Calculations on nickel in an interstitial position (Ni_i) in α-Al2O3 (R-3c) (in its lowest form at each charge) with r2SCAN (remark: the supercell may bias an open shell's anisotropy; not checked against measurements) yield a linear strain dependence of the formation energy under in-plane biaxial tension on (001), defect charge +1, Fermi level pinned at the valence band edge of -105 meV/%, a strain sensitivity of the defect formation energy under [100] uniaxial tensile stress, signed minimum over orientations (q = +1, Fermi level at VBM) of -65 meV/% and a maximum strain derivative of the defect formation energy over orientations, uniaxial tension along [100], charge state +1, Fermi level at the VBM of -21 meV/%.
With r2SCAN, we obtain for chromium incorporated on the hafnium sublattice (Cr_Hf) in ordered Hf0.5Zr0.5O2 (Pc) (an ordered alloy, in its lowest form at each charge) (remark: the supercell may bias an open shell's anisotropy; not checked against measurements) a linear strain dependence of the formation energy under in-plane biaxial tension on (001), defect charge -1, Fermi level pinned at the valence band edge of 31 meV/% and a strain coefficient of the formation energy for uniaxial stress along [100], tension positive, charge state q = -1, EF = VBM of 13 meV/%.